Computed values

When a C atom (in a molecule with no bond to the surface; bonded to O and Ru; one of 2 alike) of intact adsorbed RuCpEt(CO)2 on amorphous SiO2 with 4.1 OH groups/nm² (coverage 0.69 per nm²) is calculated with r2SCAN ΔSCF on r2SCAN+rVV10 geometries (remark: not checked against measurements; one small patch, and a learned potential made the glass; the surface is metastable, as it has a lower form), the core-level C 1s binding-energy shift (relative to C bonded to O and Ru in gaseous RuCpEt(CO)2) is -0.48 eV, the initial-state part of the C 1s shift (relative to C bonded to O and Ru in gaseous RuCpEt(CO)2) is 0.28 eV and the final-state (screening) part of the C 1s shift (relative to C bonded to O and Ru in gaseous RuCpEt(CO)2) is -0.76 eV.

When a C atom (bonded to 2 H, N and C) of intact adsorbed HNEtMe on bare RuAl(110) (coverage 1.00 per nm²) is calculated with PBEsol ΔSCF on r2SCAN+rVV10 geometries (remark: not checked against measurements), the core-level C 1s binding-energy shift (relative to C bonded to 2 H, N and C in gaseous HNEtMe, after adding the adsorbate-free surface's work function) is -0.41 eV.

We ran PBEsol ΔSCF on r2SCAN+rVV10 geometries on a C atom (bonded to 3 H and N; one of 8 alike) of intact adsorbed Ti(NMe2)4 on adsorbate-free Si(100) with buckled Si-Si dimers in a p(2×2) arrangement (coverage 0.85 per nm²) (remark: not checked against measurements; partly dissociated, with a bond stretched by over 18%) and found that its core-level C 1s binding-energy shift (relative to C bonded to 3 H and N in gaseous Ti(NMe2)4) is -0.20 eV.

We ran PBEsol ΔSCF on r2SCAN+rVV10 geometries on a C atom (in C9H15Pt; bonded to H, 2 C and Pt; one of 4 alike) of the adsorbed product of the step Pt(MeCp)Me3 → C9H15Pt* + H* (Pt(MeCp)Me3 dissociates at a C-H bond of the ring's methyl) on Ru(0001) with one hcp-bound O atom per four top-layer Ru atoms (2×2 periodicity) (coverage 0.99 per nm²) (remark: not checked against measurements; the product may have lower forms) and found that its core-level C 1s binding-energy shift (relative to C bonded to H, 2 C and Pt in gaseous Pt(MeCp)Me3, 1.43, 1.43 and 2.33 Å from its heavy neighbours, after adding the adsorbate-free surface's work function) is -0.18 eV.

We ran PBEsol ΔSCF on r2SCAN+rVV10 geometries on a C atom (in C4H10Ga; bonded to 2 H, C and Ga; one of 2 alike) of the adsorbed product of the step O-H* + GaEt3 → O-GaEt2* + C2H6 on (0001)-oriented α-Al2O3 with its surface hydroxylated to 15.3 bridging OH per nm² (coverage 0.73 per nm²) (remark: not checked against measurements; the product may have lower forms) and found that its core-level C 1s binding-energy shift (relative to C bonded to 2 H, C and Ga in gaseous GaEt3) is -1.84 eV.

When a C atom (in C9H17HfN2O3; bonded to 3 H and N; one of 4 alike) of the adsorbed product of the step O-Hf(C5H5)(NMe2)2* + O3 → O-Hf(NMe2)2(C5H5O3)* (earlier: HfCp(NMe2)3 binds at O-H and loses NMe2 as HNMe2) on hydroxylated monoclinic HfO2(-111), with 2.3 terminal OH and 2.3 bridging OH per nm² (coverage 0.76 per nm²) is calculated with r2SCAN ΔSCF on r2SCAN+rVV10 geometries (remark: not checked against measurements; the product may have lower forms), the core-level C 1s binding-energy shift (relative to C bonded to 3 H and N in gaseous HfCp(NMe2)3) is -0.70 eV, the initial-state part of the C 1s shift (relative to C bonded to 3 H and N in gaseous HfCp(NMe2)3) is 0.43 eV and the final-state (screening) part of the C 1s shift (relative to C bonded to 3 H and N in gaseous HfCp(NMe2)3) is -1.13 eV.

When B on C's site in 4H-SiC (P63mc) (4H polytype, charge -1, on the C site with 4 Si at 1.89 Å, atom: C with 4 Si at 1.86 to 1.90 Å, 3.1 Å from the defect) is calculated with PBEsol ΔSCF on r2SCAN geometries (remark: such values missed their lab check), the core-level C 1s binding-energy shift (relative to the same site in the perfect crystal) is -0.49 eV and the core-level C 1s binding-energy shift (relative to the mean over C's sites in the perfect crystal) is -0.47 eV.

We ran PBEsol ΔSCF on r2SCAN+rVV10 geometries on a C atom (bonded to 3 H and C) of intact adsorbed acetylacetone (enol) on bare Mo(110) (coverage 0.89 per nm²) (remark: not checked against measurements) and found that its core-level C 1s binding-energy shift (relative to C bonded to 3 H and C in gaseous Hacac, 1.50 Å from its heavy neighbour, after adding the adsorbate-free surface's work function) is -1.15 eV.